compound	space group	case	theory	remark	net magnetization [μ_B/atom]	observed
rhombohedral Fe$_6$Ga	R$\bar{3}$m	(0001) face, film thickness 17.1 Å	HISS	doubtful: the cells may be in different spin or electronic states, so their differences needn't come from the stated change	2.43	-
CoPtNi3	R3m	(11-20) surface, 3.9 Å film	HSE	-	1.09	-
tetragonal Hf$_4$Fe	I4/m	-	HSE	-	0.02	-
tetragonal KMnTe$_2$	I$\bar{4}$m2	(100) face, film thickness 8.5 Å	HSE	-	1.00	-
tetragonal Y$_4$Co$_2$Ni$_6$SiGe$_7$	I$\bar{4}$2m	-	optPBE-vdW	-	0.09	-
monoclinic CoNiCu$_2$	C2/m	-	r²SCAN	-	0.60	-
Co$_3$PtNi$_2$	-	(100)-oriented film, film thickness ~11 Å, plane indexed on the ordered lattice	HISS	-	1.34	-
Cr4AgZnTe8	F-43m	-	r2SCAN+rVV10	-	0.83	-
monoclinic MgSnFeF$_6$	C2	-	HSE12s	-	0.44	-
monoclinic Mn$_2$Al$_3$Si$_2$	Cm	-	GGA-PBEsol	-	0.03	-
Rh2NiSn	Fm-3m	-	HSE12	-	0.38	saturation moment per atom = 0.15 μB (L2_1 Heusler, 4.2 K, in 66 kOe field)
triclinic VRuO$_3$	P$\bar{1}$	(010) face, film thickness 12.7 Å	GGA-PBEsol	-	0.09	-
rhombohedral CsErS$_2$	R$\bar{3}$m	-	TASK	-	0.75	-
tetragonal MnPt$_4$Co$_4$	I4/mmm	-	r²SCAN	-	1.41	-
tetragonal Co$_4$AlB	I422	-	MS2	-	0.92	-
SrMn2F6	C2/m	(010) surface, 6.1 Å film	GGA-PBEsol	not the ground state	1.11	-
NiGaO3	R-3	-	HSE	-	0.20	-
FeIrMnAl	F-43m	-	r²SCAN	-	1.74	-
cubic Rb$_2$ReI$_6$	Fm$\bar{3}$m	(111) face, film thickness 13.0 Å	GGA-PBEsol	not the ground state	0.33	-
MgMnF4	C2/c	-	r2SCAN+rVV10	-	0.83	-
tetragonal GdCuOSe	P4/nmm	(100) face, film thickness 5.8 Å	r²SCAN	-	1.75	-
rhombohedral PtFeO$_2$	R$\bar{3}$m	(11$\bar{2}$0) face, film thickness 8.3 Å	r2SCAN+rVV10	-	1.17	-
hexagonal CuAuO$_2$	P6$_3$/mmc	(10$\bar{1}$0) face, film thickness 5.2 Å	HISS	-	0.04	-
trigonal neodymium oxysulfide	P$\bar{3}$m1	-	r2SCAN-L	-	1.20	-